DFT results

Q: What does r2SCAN+rVV10//rev-vdW-DF2 give for N2 adsorbed on Si-terminated IrSi(011) (axes b < a < c) (remark: the same calculation in rev-vdW-DF2 missed its lab check on binding energies)?
A: The free energy of adsorption with harmonic vibrational contributions at 200 °C and 10 Pa is 0.72 eV, the free energy of adsorption with harmonic vibrational contributions at 300 °C and 10 Pa is 0.89 eV and the free energy of adsorption with harmonic vibrational contributions at 400 °C and 10 Pa is 1.06 eV.

Task: estimate the transition-state theory on ωB97M-V//r2SCAN+rVV10 result for Mo(CO)6 adsorbed on a full inhibitor layer of hexafluoroacetylacetone (enol) (bound by Hhfac + NH2* → C5HO2F6* + NH3; 1.7 per nm²), less one molecule per cell, on amorphous Si₃N₄ with 4.3×10¹⁴ cm⁻² NH₂ and 4.3×10¹⁴ cm⁻² NH (surface cell area 1.16 nm², p = 10 Pa) (remark: not checked against measurements; one patch of a glass that a learned potential made; the slab has a lower form; with estimated vibrations).
Answer: log10(equilibrium coverage) of the molecularly adsorbed species at 250 °C, as a fraction of sites and with reactions neglected -5.7

Q: What does PBEsol on r2SCAN geometries give for Ni on W's site in WSi2 [I4/mmm] (rich limits set by the pure elements or spontaneous vacancies, ignoring other compounds) (remark: not checked against measurements; may not be converged with the cell's size)?
A: The dissolution energy of Ni from bulk Ni (W-rich) is 1.74 eV and the dissolution energy of Ni from bulk Ni (Si-rich) is 0.40 eV.

Task: estimate the transition-state theory on optB88-vdW//r2SCAN+rVV10 result for the reaction [C6H17N2Si]* + Hf(OtBu)4 → OtBu* + [C6H17N2Si]Hf(OtBu)3* (Hf(OtBu)4 = tetrakis(tert-butoxo)hafnium) at a full inhibitor layer of bis(dimethylamino)dimethylsilane (bound by SiMe2(NMe2)2 → SiC6H17N2* + ½ H2; 1.9 per nm²) on clean (0001) surface of ruthenium (surface cell area 1.57 nm², p = 10 Pa) (remark: not checked against measurements; a structure isn't fully relaxed; from a constrained structure, not a true saddle; the final products' energy is unknown; with estimated vibrations).
Answer: log10 of the net turnover frequency in s⁻¹ at 150 °C, neglecting competing reactions -42.6, log10 of the net turnover frequency in s⁻¹ at 250 °C, neglecting competing reactions -35.5 and log10 of the net turnover frequency in s⁻¹ at 350 °C, neglecting competing reactions -30.6

Task: estimate the r2SCAN+rVV10 result for La-doped layered hexagonal Al₀.₈₃Sc₀.₁₇N (2.08% of cation sites, layers held flat) (relaxed lattice parameters and positions (zero stress), one Al₃₉Sc₈LaN₄₈ SQS, no configurational averaging).
Answer: N effective coordination number 4.5 and mean bond distance of N to its bonded neighbours 1.984 angstrom

Task: estimate the LDA on r2SCAN+rVV10 geometries result for a substrate-free Hf₀.₅Zr₀.₅O₂ film with a thickness of 2 cation layers, cut parallel to the (100) plane of the polar Pca21 crystal (c as the polar axis, Hf layers alternating with Zr layers, each surface carrying 2 adsorbed H₂O per 26 Å²) (remark: not checked against measurements; sensitive to the arrangement of H).
Answer: vacuum level step across the film (positive-polarization side minus negative-polarization side) -0.15 eV

Q: What does ωB97X-D3(BJ) give for gaseous Ga(OAc)3⁻ (doublet, rearranged, anion of: tris(acetato)gallium)?
A: The stockholder (Hirshfeld) charge on Ga is 0.41 e and the Ga Hirshfeld spin population is 0.72.

Task: estimate the PBE0-D3(BJ)//ωB97X-D3(BJ) result for the dissociative (e,2e) reaction of gas-phase SiBr₃I leading to neutral SiBr₃ and the I⁺ ion (remark: not checked against measurements).
Answer: thermodynamic threshold energy at 0 K 13.28 eV

Task: estimate the rev-vdW-DF2//r2SCAN+rVV10 result for the removal of one surface atom as Co(g) on initially bare CoSi2(111), ending in a Si-Co-Si trilayer, after adsorbing 3.6 H per nm² (in-plane supercell area: 1.10 nm2) (remark: not checked against measurements; an upper bound).
Answer: energy of removal at the most favourable site found, using surface ligands where any are needed 6.89 eV

Q: What does LAK on r2SCAN geometries give for an In atom (bonded to 6 O and 1 H; to 7 O without the defect; 2.02 Å from the defect) at an O vacancy holding one H (charge +1; as H on metal; the missing O was bonded to 3 In and 1 Zn; nearest metals In at 2.1 Å, In at 2.1 Å, In at 2.5 Å, Zn at 2.7 Å and Ga at 3.1 Å) in amorphous InGaZnO₄ generated with a cooling rate of 3 K/ps (remark: such values missed their lab check, which had only other elements; a learned potential made the glass)?
A: The ¹¹⁵In C_Q is -72 MHz.

Q: What does r2SCAN give for interstitial H next to interstitial O in β-Ga2O3 [C2/m] (charge +1, at a 3-fold site of O, C1 symmetry, atom: the defect's H, with 1 O as neighbours)?
A: The maximum eigenvalue of the atom's 3×3 on-site Hessian block (all other atoms frozen) is 28.2 eV/Å², the self-force constant along the middle principal axis with the rest of the lattice frozen is 5.89 eV/Å², the lowest eigenvalue of the single-atom Hessian (all other atoms frozen) is 3.06 eV/Å² and the EZP(H) − EZP(D) in the harmonic approximation is 87 meV.

Task: estimate the scalar-relativistic PBE0 result for an isolated neutral Si–Sr atom pair (b = 0 trajectory on the lowest electronic state found, as a function of relative translational energy) (remark: not checked against measurements).
Answer: distance of closest approach at 1 eV 2.129 angstrom, distance of closest approach at 3 eV 1.919 angstrom, distance of closest approach at 10 eV 1.611 angstrom, distance of closest approach at 30 eV 1.334 angstrom, distance of closest approach at 100 eV 1.036 angstrom and distance of closest approach at 300 eV 0.750 angstrom

Task: estimate the r2SCAN ΔSCF on r2SCAN+rVV10 geometries result for a C atom (in C2F3O2; bonded to 2 O and C) of reacted CF3COOH (split into C2F3O2 (on Ti) and H (on N)) on clean TiN(100) (coverage = 0.86/nm2) (remark: not checked against measurements; other products may be lower).
Answer: C 1s XPS chemical shift vs. C bonded to 2 O and C in CF₃COOH vapor with the adsorbate-free substrate's work function added -6.02 eV, initial-state (IS) contribution to the C 1s core-electron binding energy (CEBE) shift from C coordinated by 2 O and one C in gaseous CF₃COOH, corrected by adding the adsorbate-free substrate's work function -1.24 eV and final-state relaxation component of the C 1s chemical shift referenced to C bonded to 2 O and C in the free CF₃COOH molecule after adding the work function of the surface without the adsorbate -4.78 eV

Task: estimate the DD-PBE0 on HSE06 geometries result for the vacancy-Mg pair (VN–MgGa) in alpha-gallium mononitride (charge +1, spin 1/2, about Cs symmetry, nucleus: Ga with 4 N at 1.93 to 1.98 Å, 3.06 Å from the atom with the most spin, mean of 2 alike, the higher in isotropic coupling's size of 2 such) (remark: this charge is never the stable one).
Answer: ⁶⁹Ga nuclear quadrupole coupling eQV_zz/h 12.0 MHz and site spin magnetisation (Voronoi-cell integration) 0.004 electrons

Q: What does CCSD(T)-corrected RPA+rSE//r2SCAN+rVV10 give for AlCl3 adsorbed on Si(100)-(2×1), with one Br on each dimer atom (coverage 0.85 per nm², intact) (remark: not checked against measurements; counts from the monomer, though the vapour can be largely dimers)?
A: The adsorption energy (negative if bound) is -0.50 eV.

Q: What does rev-vdW-DF2 give for an ordered monolayer of the aminosilane C12H29NSi (O-H* + R-SiMe2(NMe2) → O-SiMe2R* + HNMe2, R = octyl) on hydroxylated α-Al2O3(0001), with 15.3 bridging OH per nm² (remark: not checked against measurements; a small difference, which magnifies errors)?
A: The reaction energy per additional molecule as coverage goes from 2.04 to 2.56 nm⁻² (negative if favourable) is -0.8 eV and the reaction energy per additional molecule as coverage goes from 2.56 to 3.41 nm⁻² (negative if favourable) is 2.6 eV.